First-principles data

orthorhombic V$_2$BiKO$_7$ (space group Pmc2$_1$, orthorhombic) was studied in r²SCAN, where its magnetic moment per atom equals 0.00 Bohr magnetons per atom.